First-principles data

Compound, System, Method, Remark, "log10 of the proton hop rate (s⁻¹) to another O, lowest-barrier hop, charge state +1, 100 °C", "log10 of the proton hop rate (s⁻¹) to another O, lowest-barrier hop, charge state +1, 250 °C"
interstitial H in amorphous In-Ga-Zn-O with an In:Ga:Zn atomic ratio of 1:1:4, averaged across sites, HSE06 + transition-state theory with r²SCAN prefactors, a learned potential made the glass; not checked against measurements, 5.4, 7.5